First-principles data

HSE06 predicts that Mn2GeWO6 in P21/c has a computed least direct gap of 1.67 eV, a density of 7.44 g/cm³ and an energy above competing phases of 197 meV/atom.